Calculated properties

potassium cadmium iridium oxide (K2Cd2IrO6) (C2/m) by r2SCAN meta-GGA => magnetic moment 0.00 Bohr magnetons per atom
La3Pd6Al2 intermetallic (Im-3m) by r2SCAN meta-GGA => magnetic moment 0.12 Bohr magnetons per atom
Zr4Co2In4Sn intermetallic (P2/m) by r2SCAN meta-GGA => magnetic moment 0.00 Bohr magnetons per atom
ordered Ba0.5Ca1.5Zn (C2/m) by r2SCAN meta-GGA => magnetic moment 0.04 Bohr magnetons per atom
V2RuPt intermetallic (C2/m) by r2SCAN meta-GGA => magnetic moment 0.00 Bohr magnetons per atom
rubidium lanthanum neptunium sulfide (Rb2LaNpS4) (P2/m) by r²SCAN+rVV10 => magnetic moment 0.00 Bohr magnetons per atom
manganese tin sulfide (MnSn2S4) (Imma) by r2SCAN meta-GGA => magnetic moment 0.61 Bohr magnetons per atom
NiRh3Ga2 intermetallic (P-3m1) by r2SCAN meta-GGA => magnetic moment 0.31 Bohr magnetons per atom
Ti2CoGa3 intermetallic (P6_3/mmc) by r2SCAN meta-GGA => magnetic moment 0.46 Bohr magnetons per atom
Y2FePt9 intermetallic (P4/mmm) by r2SCAN meta-GGA => magnetic moment 0.43 Bohr magnetons per atom
La6CuGa5 intermetallic (Cmmm) by r2SCAN meta-GGA => magnetic moment 0.00 Bohr magnetons per atom
MnPt8Ga2 intermetallic (C2/m) by r2SCAN meta-GGA => magnetic moment 0.00 Bohr magnetons per atom